DFT results

CHf3Sb (Cmcm) was studied in anisotropic Eliashberg theory in PBEsol, where its T_c (aniso. Eliashberg) equals 0.0 K.